DFT results

[LAK on r²SCAN geometries] a-In-Ga-O (cation ratio In:Ga = 1:5), Ga atom (with a share of the trapped electrons; neighbours O at 1.88, 1.96, 2.02 and 2.06 Å; nearest metal Ga at 2.63 Å; 1.71 Å from the defect) at an O vacancy (charge 0; the missing O was bonded to 3 Ga; nearest metals Ga at 1.5 Å, Ga at 1.7 Å, Ga at 1.9 Å, Ga at 3.6 Å and Ga at 3.6 Å) (remark: such values missed their lab check; a learned potential made the glass): quadrupole coupling C_Q of ⁷¹Ga = -16.1 MHz, field-gradient asymmetry η = 0.51
[HSE06 on r²SCAN geometries] amorphous In-Ga oxide (In:Ga = 1:2), Ga atom (bonded to 6 O; 3.63 Å from the defect) at an O vacancy holding one H (charge -1; as H on metal; the missing O was bonded to 1 In and 2 Ga; nearest metals Ga at 1.8 Å, In at 2.1 Å, Ga at 2.4 Å, In at 3.0 Å and Ga at 3.6 Å) (remark: such values missed their lab check; a learned potential made the glass; it may ionize in a larger cell; metals trap two of the electrons, and in HSE06 such forms are almost never as stable as charge +1): quadrupole coupling C_Q of ⁷¹Ga = 13.5 MHz
[r²SCAN with semicore states] a-Ga-Zn-O (cation ratio Ga:Zn = 5:1), Ga atom (bonded to 4 O at 1.84 to 1.88 Å) (the higher in coupling of 2 such), defect-free, melt-quenched sample 3 (remark: such values missed their lab check; a learned potential made the glass): quadrupole coupling C_Q of ⁷¹Ga = 26.9 MHz
[LAK on r²SCAN geometries] amorphous Ga-Zn oxide (Ga:Zn = 2:1), Ga atom (neighbours O at 1.80, 1.87, 1.88 and 1.88 Å; nearest metal Ga at 2.87 Å; 2.11 Å from the defect) at an O vacancy (charge +2; the missing O was bonded to 2 Ga and 2 Zn; nearest metals Ga at 2.1 Å, Zn at 2.2 Å, Ga at 2.4 Å, Ga at 3.5 Å and Zn at 3.5 Å) (remark: such values missed their lab check; a learned potential made the glass; includes a lasting rearrangement of the glass): quadrupole coupling C_Q of ⁷¹Ga = 28.8 MHz, field-gradient asymmetry η = 0.79
[HSE06 on r²SCAN geometries] a-InGaZnO (In:Ga:Zn = 1:1:2), Ga atom (bonded to 4 O; 2.43 Å from the defect) at interstitial H (charge -1; as H on metal; nearest metals Ga at 1.7 Å, Zn at 1.8 Å, Zn at 2.3 Å, Ga at 2.4 Å and Ga at 3.5 Å) (remark: such values missed their lab check; a learned potential made the glass; usually not the lowest form at this charge): quadrupole coupling C_Q of ⁷¹Ga = 17.1 MHz
[LAK on r²SCAN geometries] a-InGaZnO (In:Ga:Zn = 1:4:1), Ga atom (bonded to 5 O at 1.87 to 2.00 Å), defect-free, melt-quenched sample 6 (remark: such values missed their lab check; a learned potential made the glass): quadrupole coupling C_Q of ⁷¹Ga = 8.9 MHz
[LAK on r²SCAN geometries] a-InGaZnO (In:Ga:Zn = 1:3:2), Ga atom (bonded to 4 O at 1.81 to 1.92 Å), defect-free, melt-quenched sample 8 (remark: such values missed their lab check; a learned potential made the glass): quadrupole coupling C_Q of ⁷¹Ga = 13.2 MHz
[LAK on r²SCAN geometries] a-In-Ga-O (cation ratio In:Ga = 1:1), Ga atom (bonded to 6 O; to 4 O without the defect; 3.82 Å from the defect) at an O vacancy (charge 0; the missing O was bonded to 1 In and 2 Ga; nearest metals In at 1.3 Å, Ga at 1.6 Å, In at 3.5 Å, Ga at 3.5 Å and Ga at 3.5 Å) (remark: such values missed their lab check; a learned potential made the glass; includes a lasting rearrangement of the glass): quadrupole coupling C_Q of ⁷¹Ga = 8.9 MHz
[LAK on r²SCAN geometries] a-InGaZnO (In:Ga:Zn = 2:3:1), Ga atom (bonded to 5 O at 1.83 to 1.99 Å), defect-free, melt-quenched sample 5 (remark: such values missed their lab check; a learned potential made the glass): quadrupole coupling C_Q of ⁷¹Ga = 23.5 MHz
[LAK on r²SCAN geometries] a-InGaZnO (In:Ga:Zn = 2:1:2), Ga atom (bonded to 4 O; 3.65 Å from the defect) at interstitial H (charge +1; as a hydroxyl; nearest metals In at 2.6 Å, Zn at 2.7 Å, In at 2.7 Å, Ga at 2.7 Å and In at 3.0 Å) (remark: such values missed their lab check; a learned potential made the glass): quadrupole coupling C_Q of ⁷¹Ga = 18.2 MHz
[HSE06 on r²SCAN geometries] a-InGaZnO4 (cooling rate 3 K/ps), Ga atom (bonded to 4 O; 3.79 Å from the defect) at interstitial H (charge +1; as a hydroxyl; nearest metals Ga at 2.5 Å, In at 2.7 Å, Ga at 2.9 Å, In at 3.1 Å and Zn at 3.1 Å) (remark: such values missed their lab check; a learned potential made the glass): quadrupole coupling C_Q of ⁷¹Ga = 18.4 MHz
[HSE06 on r²SCAN geometries] amorphous Ga-Zn oxide (Ga:Zn = 1:1), Ga atom (bonded to 4 O; 2.99 Å from the defect) at an O vacancy with one H 2.2 Å away (charge -1; as H on metal; the missing O was bonded to 2 Ga and 2 Zn; the metals nearest to the vacant site are Ga at 1.4 Å, Ga at 1.6 Å, Zn at 2.1 Å, Zn at 2.6 Å and Zn at 2.7 Å) (remark: such values missed their lab check; a learned potential made the glass; metals trap two of the electrons): quadrupole coupling C_Q of ⁷¹Ga = -19.0 MHz
[DFT-r2SCAN] a-In-Ga-O (cation ratio In:Ga = 3:1), Ga atom (bonded to 4 O; 3.87 Å from the defect) at an O vacancy (charge 0; the missing O was bonded to 3 In; nearest metals In at 1.6 Å, In at 1.8 Å, In at 2.3 Å, Ga at 3.6 Å and In at 3.8 Å) (remark: such values missed their lab check; a learned potential made the glass; the sign means little, as η is near 1): quadrupole coupling C_Q of ⁷¹Ga = 18.4 MHz, field-gradient asymmetry η = 0.91
[r²SCAN with semicore states] a-InGaZnO (In:Ga:Zn = 1:3:6), Ga atom (bonded to 4 O at 1.81 to 1.90 Å), defect-free, melt-quenched sample 5 (remark: such values missed their lab check; a learned potential made the glass): quadrupole coupling C_Q of ⁷¹Ga = -11.5 MHz
[LAK on r²SCAN geometries] amorphous In-Ga-Zn oxide (In:Ga:Zn = 1:2:1), Ga atom (bonded to 4 O at 1.79 to 1.92 Å), defect-free, quenched sample 5 (remark: such values missed their lab check; a learned potential made the glass): quadrupole coupling C_Q of ⁷¹Ga = -20.3 MHz
[HSE06 on r²SCAN geometries] a-Ga-Zn-O (cation ratio Ga:Zn = 1:5), Ga atom (bonded to 4 O; 2.79 Å from the defect) at an O vacancy holding two H (charge 0; as two H on metals; the missing O was bonded to 2 Ga and 1 Zn; nearest metals Ga at 1.8 Å, Zn at 2.0 Å, Ga at 2.8 Å, Zn at 3.2 Å and Zn at 3.3 Å) (remark: such values missed their lab check; a learned potential made the glass; includes a lasting rearrangement of the glass): quadrupole coupling C_Q of ⁷¹Ga = 22.4 MHz
[HSE06 on r²SCAN geometries] a-In-Ga-O (cation ratio In:Ga = 2:1), Ga atom (bonded to 4 O; 2.81 Å from the defect) at interstitial H (charge -1; as a hydroxyl; nearest metals In at 2.6 Å, In at 2.8 Å, In at 2.8 Å, In at 2.8 Å and Ga at 2.8 Å) (remark: such values missed their lab check; a learned potential made the glass; metals trap two of the electrons, and in HSE06 such forms are almost never as stable as charge +1; includes a lasting rearrangement of the glass): quadrupole coupling C_Q of ⁷¹Ga = -8.4 MHz
[DFT-r2SCAN] amorphous form of Ga2O3, Ga atom (bonded to 6 O; 2.43 Å from the defect) at interstitial H (charge +1; as a hydroxyl; nearest metals Ga at 2.4 Å, Ga at 2.4 Å, Ga at 2.5 Å, Ga at 2.5 Å and Ga at 2.6 Å) (remark: such values missed their lab check; a learned potential made the glass): quadrupole coupling C_Q of ⁷¹Ga = -18.4 MHz, field-gradient asymmetry η = 0.79
[LAK on r²SCAN geometries] a-Ga-Zn-O (cation ratio Ga:Zn = 1:2), Ga atom (bonded to 4 O at 1.82 to 1.85 Å), defect-free, melt-quenched sample 6 (remark: such values missed their lab check; a learned potential made the glass; the sign means little, as η is near 1): quadrupole coupling C_Q of ⁷¹Ga = 10.7 MHz
[HSE06 on r²SCAN geometries] a-InGaZnO (In:Ga:Zn = 5:1:6), Ga atom (with a share of the trapped electrons; neighbours O at 1.88, 1.91, 2.04 and 2.12 Å; nearest metal In at 2.75 Å; 2.75 Å from the defect) at interstitial H (charge -1; as a hydroxyl; nearest metals Zn at 2.4 Å, Zn at 2.4 Å, Zn at 2.4 Å, Ga at 2.6 Å and In at 2.7 Å) (remark: such values missed their lab check; a learned potential made the glass; it may ionize in a larger cell; metals trap two of the electrons, and in HSE06 such forms are almost never as stable as charge +1; includes a lasting rearrangement of the glass): quadrupole coupling C_Q of ⁷¹Ga = 11.9 MHz, field-gradient asymmetry η = 0.68
[LAK on r²SCAN geometries] a-InGaZnO (In:Ga:Zn = 5:1:3), Ga atom (bonded to 4 O at 1.86 to 1.90 Å), defect-free, melt-quenched sample 6 (remark: such values missed their lab check; a learned potential made the glass): quadrupole coupling C_Q of ⁷¹Ga = 18.8 MHz
[r²SCAN with semicore states] a-InGaZnO (In:Ga:Zn = 3:2:1), Ga atom (bonded to 4 O at 1.83 to 1.89 Å) (the higher in coupling of 2 such), defect-free, melt-quenched sample 8 (remark: such values missed their lab check; a learned potential made the glass): quadrupole coupling C_Q of ⁷¹Ga = 16.7 MHz